According to PET-OMAD-S (machine-learned potential), Rb6Cl5Br (space group Cmmm) has a GH of 10.85 GPa and a Hill Young's modulus EH of 27.38 GPa.